Calculated properties

PBEsol gives the (110) CaF2-type CoSi2 surface (7.5 Å film) an electron work function of 5.0 eV. In the lab, CoSi2 (Fm-3m) shows a work function of 4.62 eV (polycrystal).